Formula; Symmetry; Functional; Result
tetragonal AuGaNi2; P4/mmm, no. 123; r²SCAN; "imaginary part of the interband dielectric function at 0.5 eV 31; imaginary part of the interband dielectric function at 0.75 eV 48; imaginary part of the interband dielectric function at 1 eV 86; imaginary part of the interband dielectric function at 1.25 eV 69; imaginary part of the interband dielectric function at 1.5 eV 38; imaginary part of the interband dielectric function at 2 eV 20"
tetragonal GeIrMg; P4/nmm, no. 129; r²SCAN; "imaginary part of the interband dielectric function at 0.5 eV 23; imaginary part of the interband dielectric function at 0.75 eV 7.8; imaginary part of the interband dielectric function at 1 eV 5.9; imaginary part of the interband dielectric function at 1.25 eV 6.7; imaginary part of the interband dielectric function at 1.5 eV 12; imaginary part of the interband dielectric function at 2 eV 18"
orthorhombic SnTiZn; Cmmm, no. 65; r²SCAN; "imaginary part of the interband dielectric function at 0.5 eV 46; imaginary part of the interband dielectric function at 0.75 eV 33; imaginary part of the interband dielectric function at 1 eV 30; imaginary part of the interband dielectric function at 1.25 eV 23; imaginary part of the interband dielectric function at 1.5 eV 22; imaginary part of the interband dielectric function at 2 eV 22"
cubic CmAg5; F-43m, no. 216; r²SCAN; "imaginary part of the interband dielectric function at 3 eV 6.7; imaginary part of the interband dielectric function at 5 eV 4.5"
Sb3Se4; C2/m; r2SCAN+rVV10; "imaginary part of the interband dielectric function at 3 eV 17; imaginary part of the interband dielectric function at 5 eV 7.1"
WP; P-6m2; r²SCAN; "imaginary part of the interband dielectric function at 3 eV 15; imaginary part of the interband dielectric function at 5 eV 13"
tetragonal B2Rh5SiZn2; P4/mbm, no. 127; r²SCAN; "imaginary part of the interband dielectric function at 0.5 eV 40; imaginary part of the interband dielectric function at 0.75 eV 35; imaginary part of the interband dielectric function at 1 eV 38; imaginary part of the interband dielectric function at 1.25 eV 27; imaginary part of the interband dielectric function at 1.5 eV 21; imaginary part of the interband dielectric function at 2 eV 18"
tetragonal Ga12InMg3; P4/mmm, no. 123; r²SCAN; "imaginary part of the interband dielectric function at 0.5 eV 208; imaginary part of the interband dielectric function at 0.75 eV 157; imaginary part of the interband dielectric function at 1 eV 121; imaginary part of the interband dielectric function at 1.25 eV 66; imaginary part of the interband dielectric function at 1.5 eV 40; imaginary part of the interband dielectric function at 2 eV 19"
LaPtPO; P4/nmm; r²SCAN; "imaginary part of the interband dielectric function at 0.5 eV 5.6; imaginary part of the interband dielectric function at 0.75 eV 6.0; imaginary part of the interband dielectric function at 1 eV 4.8; imaginary part of the interband dielectric function at 1.25 eV 3.2; imaginary part of the interband dielectric function at 1.5 eV 1.8; imaginary part of the interband dielectric function at 2 eV 0.37"
tetragonal IrNPdSr2; P4/mmm, no. 123; r²SCAN; "imaginary part of the interband dielectric function at 3 eV 7.2; imaginary part of the interband dielectric function at 5 eV 3.3"
orthorhombic ordered Hf1.5Zr0.5Ge; Fmm2, no. 42; r²SCAN; "imaginary part of the interband dielectric function at 0.5 eV 38; imaginary part of the interband dielectric function at 0.75 eV 26; imaginary part of the interband dielectric function at 1 eV 22; imaginary part of the interband dielectric function at 1.25 eV 21; imaginary part of the interband dielectric function at 1.5 eV 20; imaginary part of the interband dielectric function at 2 eV 15"
hexagonal Au3BaPt; P6_3/mmc, no. 194; r²SCAN; "imaginary part of the interband dielectric function at 3 eV 12; imaginary part of the interband dielectric function at 5 eV 6.4"
Sc3NiCu2Zn3; P-62m; r²SCAN; "imaginary part of the interband dielectric function at 3 eV 9.6; imaginary part of the interband dielectric function at 5 eV 7.6"
orthorhombic AuB2Y2; Cmmm, no. 65; r²SCAN; "imaginary part of the interband dielectric function at 3 eV 7.2; imaginary part of the interband dielectric function at 5 eV 6.4"
monoclinic Pd2Sn2Sr; P2_1/m, no. 11; r²SCAN; "imaginary part of the interband dielectric function at 3 eV 4.8; imaginary part of the interband dielectric function at 5 eV 6.6"
Sr2PtGe; P21/m; r²SCAN; "imaginary part of the interband dielectric function at 3 eV 8.4; imaginary part of the interband dielectric function at 5 eV 5.8"
tetragonal Ir4NiRu4; I4/mmm, no. 139; r²SCAN; "imaginary part of the interband dielectric function at 0.5 eV 264; imaginary part of the interband dielectric function at 0.75 eV 153; imaginary part of the interband dielectric function at 1 eV 109; imaginary part of the interband dielectric function at 1.25 eV 75; imaginary part of the interband dielectric function at 1.5 eV 59; imaginary part of the interband dielectric function at 2 eV 39"
ScRh3Zn2; P-3m1; r²SCAN; "imaginary part of the interband dielectric function at 0.5 eV 63; imaginary part of the interband dielectric function at 0.75 eV 40; imaginary part of the interband dielectric function at 1 eV 30; imaginary part of the interband dielectric function at 1.25 eV 17; imaginary part of the interband dielectric function at 1.5 eV 17; imaginary part of the interband dielectric function at 2 eV 17"
cubic AsNiSe; P2_13, no. 198; r²SCAN; "imaginary part of the interband dielectric function at 3 eV 24; imaginary part of the interband dielectric function at 5 eV 8.2"
trigonal AgCu2La3; P-3m1, no. 164; r²SCAN; "imaginary part of the interband dielectric function at 0.5 eV 34; imaginary part of the interband dielectric function at 0.75 eV 27; imaginary part of the interband dielectric function at 1 eV 21; imaginary part of the interband dielectric function at 1.25 eV 18; imaginary part of the interband dielectric function at 1.5 eV 15; imaginary part of the interband dielectric function at 2 eV 14"
orthorhombic Ga6Pd; Cmcm, no. 63; r²SCAN; "imaginary part of the interband dielectric function at 0.5 eV 124; imaginary part of the interband dielectric function at 0.75 eV 87; imaginary part of the interband dielectric function at 1 eV 85; imaginary part of the interband dielectric function at 1.25 eV 64; imaginary part of the interband dielectric function at 1.5 eV 50; imaginary part of the interband dielectric function at 2 eV 30"
cubic CuFe4Hf; F-43m, no. 216; r²SCAN; "imaginary part of the interband dielectric function at 0.5 eV 64; imaginary part of the interband dielectric function at 0.75 eV 85; imaginary part of the interband dielectric function at 1 eV 50; imaginary part of the interband dielectric function at 1.25 eV 39; imaginary part of the interband dielectric function at 1.5 eV 34; imaginary part of the interband dielectric function at 2 eV 21"
tetragonal AlHfLaPt2; I-4m2, no. 119; r²SCAN; "imaginary part of the interband dielectric function at 3 eV 8.7; imaginary part of the interband dielectric function at 5 eV 7.7"
tetragonal GaMg3Pt4; I4/mmm, no. 139; r²SCAN; "imaginary part of the interband dielectric function at 0.5 eV 22; imaginary part of the interband dielectric function at 0.75 eV 29; imaginary part of the interband dielectric function at 1 eV 25; imaginary part of the interband dielectric function at 1.25 eV 18; imaginary part of the interband dielectric function at 1.5 eV 16; imaginary part of the interband dielectric function at 2 eV 15"